Simulation summary

When K₂ZnSi₂O₆ [C222₁] is calculated with r²SCAN, the shear elastic modulus is 32.1 GPa, the Young's modulus is 80.9 GPa, the lateral contraction ratio ν is 0.26, the density ρ is 3.13 g/cm^3, the bulk modulus B is 51.8 GPa and the AU is 0.81.
When Ce₂Mg₁₇Ru₄ [I4̄2m] is calculated with r²SCAN, the minimum Ce–Ru interatomic distance is 2.27 Å, the minimum Mg–Ru interatomic distance is 2.77 Å and the distance between nearest magnesium atoms is 2.90 Å.
We ran r²SCAN on CsPd2Hg [R-3m] and found that its interband ε2 at 3 eV is 4.4 and its interband ε2 at 5 eV is 3.1.
We ran r²SCAN on Y₂Fe₆Ge₃ [P6̄2m] and found that its electric field gradient (EFG) Vzz at yttrium nuclei is -1.18 ×10²¹ V/m², its asymmetry parameter of the electric field gradient at Y is 0.90, its electric field gradient (EFG) Vzz at germanium nuclei is 2.36 ×10²¹ V/m², its asymmetry parameter of the electric field gradient at Ge is 0.34, its magnitude of the Ge quadrupole coupling constant is 11.2 MHz and its position of the highest-frequency peak in the germanium NQR spectrum is 1.85 MHz.
We ran r2SCAN+rVV10 on Fr₂Cl₁₃ [P1̄] and found that its distance between nearest chlorine atoms is 2.08 Å and its minimum Fr–Cl interatomic distance is 3.50 Å.
When C16H19NO [P-1] is calculated with r2SCAN+rVV10 shifted to the HSE06 gap, the E_onset (direct absorption, α = 1/μm) is 3.63 eV, the theoretical absorption onset energy minus bandgap is 0.06 eV, the E_onset (direct absorption, α = 10/μm) is 3.63 eV, the coefficient of direct absorption for 589 nm light is 0.00 per μm and the ideal solar cell efficiency η (thickness L = 0.5 μm, direct absorption) is 0.7 %.
We ran HSE06 on Rb₃GaF₆ [P2₁/c] and found that its theoretical minimum direct band gap is 8.29 eV and its theoretical electronic band gap Eg with SOC included is 8.24 eV.
When YSc₂HfS₆ [R3] is calculated with r²SCAN, the spontaneous magnetization is 0.047 T and the spin polarization at the Fermi level is 39 %.
We ran r²SCAN on ZnO [P6₃mc] and found that its C11 is 210 GPa, its C12 is 132 GPa, its C13 is 109 GPa, its C33 is 231 GPa and its C44 is 36.5 GPa.
When K₂PdBr₄F₂ [C2/m] is calculated with r2SCAN+rVV10, the F 2p electron count per atom (filled states) is 5.6 and the occupied F 2p band centre relative to the VBM is -3.25 eV.
We ran r2SCAN+U on Cs₃La₃PuO₈ [R3̄m] and found that its spontaneous magnetization is 0.14 T.
We ran r²SCAN on Sr₆NiPd [P3̄1c] and found that its spontaneous magnetization is 0.005 T and its spin polarization at the Fermi level is 20 %.
We ran r²SCAN on Y12SnSi4S28 [P1] and found that its C45 is -1.7 GPa, its C46 is 0.0 GPa and its C56 is 2.7 GPa.
We ran r2SCAN+rVV10 on C₁₄H₁₄CuN₈O₁₂ [P1̄] and found that its minimum O–H interatomic distance is 0.98 Å, its minimum N–H interatomic distance is 1.04 Å, its minimum C–H interatomic distance is 1.08 Å, its minimum O–N interatomic distance is 1.23 Å, its minimum C–N interatomic distance is 1.32 Å and its minimum Cu–N interatomic distance is 1.98 Å.
We ran r²SCAN on CaSc₂Au₄In [R3̄m] and found that its energy width ΔE of the hyperbolic window is 0.00 eV and its avg. Im ε_inter for λ from 800 to 2500 nm is 52.
We ran r²SCAN on Ca₂Ag₇ [Cmcm] and found that its bulk modulus is 71 GPa.